At the LAK on r²SCAN geometries level, an O atom (bonded to 1 In and 2 Ga; 3.86 Å from the defect) at interstitial H (charge -1; as a hydroxyl; nearest metals In at 2.5 Å, Zn at 2.6 Å, In at 2.6 Å, Ga at 2.8 Å and Zn at 2.8 Å) in InGaZnO4 (amorphous, quench rate = 3 K/ps) (remark: such values missed their lab check; a learned potential made the glass; it may ionize in a larger cell; metals trap two of the electrons, and in HSE06 such forms are almost never as stable as charge +1) shows a ¹⁷O NMR quadrupolar coupling parameter C_Q of 3.67 MHz.
At the DFT-r2SCAN level, an O atom (bonded to 2 In and 1 Ga; 3.06 Å from the defect) at an O vacancy (charge +2; the missing O was bonded to 1 In and 2 Ga; nearest metals Ga at 1.8 Å, In at 2.3 Å, Ga at 2.7 Å, Ga at 2.8 Å and In at 3.2 Å) in indium gallium oxide (amorphous, 1 In per 1 Ga) (remark: such values missed their lab check; a learned potential made the glass; includes a lasting rearrangement of the glass) shows a ¹⁷O NMR quadrupolar coupling parameter C_Q of 4.44 MHz and an EFG asymmetry parameter η of 0.88.
At the DFT-r2SCAN level, an O atom (bonded to 3 In; 2.49 Å from the defect) at interstitial H (charge -1; as a hydroxyl; nearest metals In at 2.5 Å, In at 2.5 Å, In at 2.6 Å, In at 2.8 Å and In at 2.8 Å) in amorphous In2O3 (remark: such values missed their lab check; a learned potential made the glass; it may ionize in a larger cell; metals trap two of the electrons, and in HSE06 such forms are almost never as stable as charge +1; includes a lasting rearrangement of the glass) shows a ¹⁷O NMR quadrupolar coupling parameter C_Q of 3.68 MHz and an EFG asymmetry parameter η of 0.28.
According to HSE06 on r²SCAN geometries, an O atom (bonded to 2 In, 1 Ga and 1 Zn at 1.82 to 2.29 Å) in amorphous phase of In-Ga-Zn-O with 3:1:2 cation stoichiometry (melt-quench model no. 6, without defects) (remark: such values missed their lab check; a learned potential made the glass) has a ¹⁷O NMR quadrupolar coupling parameter C_Q of 3.65 MHz.
At the HSE06 on r²SCAN geometries level, an O atom (bonded to 3 In; 3.66 Å from the defect) at interstitial H (charge -1; as H on metal; nearest metals In at 1.8 Å, In at 2.2 Å, Ga at 2.6 Å, In at 2.8 Å and In at 3.4 Å) in amorphous phase of In-Ga-Zn-O with 3:1:1 cation stoichiometry (remark: such values missed their lab check; a learned potential made the glass; usually not the lowest form at this charge; includes a lasting rearrangement of the glass) shows a ¹⁷O NMR quadrupolar coupling parameter C_Q of 4.69 MHz.
According to DFT-r2SCAN, an O atom (bonded to 2 In, 1 Ga and 1 Zn; 3.07 Å from the defect) at an O vacancy holding one H (charge -1; as H on metal; the missing O was bonded to 2 In, 1 Ga and 1 Zn; nearest metals In at 1.8 Å, In at 1.9 Å, In at 2.7 Å, In at 3.3 Å and Ga at 3.6 Å) in amorphous phase of In-Ga-Zn-O with 5:1:3 cation stoichiometry (remark: such values missed their lab check; a learned potential made the glass; it may ionize in a larger cell; metals trap two of the electrons, and in HSE06 such forms are almost never as stable as charge +1) has a ¹⁷O NMR quadrupolar coupling parameter C_Q of -3.50 MHz and an EFG asymmetry parameter η of 0.56.